We ran r2SCAN+U on Mg6ZnVO8 [P4/mmm] and found that its zinc electric field gradient (V$_{zz}$) is -0.64 ×10²¹ V/m², its Zn quadrupolar asymmetry parameter η$_Q$ is 0.00, its Zn quadrupolar coupling magnitude is 1.88 MHz, its position of the highest-frequency peak in the zinc NQR spectrum is 0.564 MHz, its vanadium electric field gradient (V$_{zz}$) is 0.76 ×10²¹ V/m² and its V quadrupolar asymmetry parameter η$_Q$ is 0.00.